Task: estimate the optB86b-vdW result for a bilayer of GaSe-type GaInS2 (S-In-Ga-S from the bottom) on GaSe-type GaInS2 (S-Ga-In-S from the bottom) in AbbA CbbC stacking (sites lettered from the bottom, anions in capitals) (remark: not checked against measurements).
Answer: energy referenced to the AbbA BaaB stacking configuration 1.58 meV per unit cell, interlayer gap Δz between the interfacial atomic planes 3.000 Å, in-plane rigid-layer mode frequency 14.7 cm⁻¹ and interlayer breathing mode of rigid layers 26.8 cm⁻¹

Q: What does r2SCAN+rVV10 give for a bilayer of GaSe-type Ga2SeTe (Se-Ga-Ga-Te from the bottom) on GaSe-type Ga2SeTe (Te-Ga-Ga-Se from the bottom) in AbbA CbbC stacking (sites lettered from the bottom, anions in capitals) (remark: not checked against measurements)?
A: The energy referenced to the AbbA BaaB stacking configuration is -4.87 meV per unit cell, the interlayer gap Δz between the interfacial atomic planes is 3.172 Å, the in-plane rigid-layer mode frequency is 14.3 cm⁻¹ and the interlayer breathing mode of rigid layers is 22.1 cm⁻¹.

Task: estimate the rev-vdW-DF2 result for a bilayer of GaSe-type In2SeTe (Se-In-In-Te from the bottom) midway between AbbA BaaB and AbbA CbbC stacking (sites lettered from the bottom, anions in capitals) (remark: not checked against measurements; sensitive to the choice of valence shells).
Answer: energy referenced to the AbbA BaaB stacking configuration 16.22 meV per unit cell and interlayer gap Δz between the interfacial atomic planes 3.266 Å

Q: What does HSE06-D3(BJ) on r2SCAN+rVV10 geometries give for an AbbA–CbbC-stacked antiparallel homobilayer of GaSe-type GaTe (sites lettered from the bottom, anions in capitals) (remark: not checked against measurements; sensitive to the layer spacing, which this method didn't relax)?
A: The energy referenced to the AbbA BaaB stacking configuration is -6.55 meV per unit cell.

Q: What does rev-vdW-DF2 give for a bilayer of GaSe-type In2SSe (S-In-In-Se from the bottom) on InSe in AbbA CbbC stacking (sites lettered from the bottom, anions in capitals, strained to a common lattice) (remark: not checked against measurements; sensitive to the choice of valence shells)?
A: The energy referenced to the AbbA BaaB stacking configuration is -7.76 meV per unit cell and the interlayer gap Δz between the interfacial atomic planes is 2.889 Å.

Q: What does HSE06-D3(BJ) on r2SCAN+rVV10 geometries give for a bilayer of GaSe-type Ga2SSe (S-Ga-Ga-Se from the bottom) in AbbA AccA stacking (sites lettered from the bottom, anions in capitals) (remark: not checked against measurements; sensitive to the layer spacing, which this method didn't relax)?
A: The energy referenced to the AbbA BaaB stacking configuration is 94.91 meV per unit cell.

Q: What does HSE06-D3(BJ) on r2SCAN+rVV10 geometries give for a bilayer of GaSe-type In2SSe (Se-In-In-S from the bottom) on GaSe-type In2SSe (S-In-In-Se from the bottom) in AbbA AccA stacking (sites lettered from the bottom, anions in capitals) (remark: not checked against measurements; sensitive to the layer spacing, which this method didn't relax)?
A: The energy referenced to the AbbA BaaB stacking configuration is 121.83 meV per unit cell.

Q: What does r2SCAN+rVV10 give for a bilayer of GaSe-type Ga2SSe (Se-Ga-Ga-S from the bottom) on GaS with its upper layer shifted 1/6 of the cell's long diagonal from AbbA AccA stacking (sites lettered from the bottom, anions in capitals, strained to a common lattice, AbbA BaaB is at 1/3) (remark: not checked against measurements)?
A: The energy referenced to the AbbA BaaB stacking configuration is 38.18 meV per unit cell, the interlayer gap Δz between the interfacial atomic planes is 3.613 Å and the change in electrostatic potential from the bottom vacuum to the top vacuum is -224.0 mV.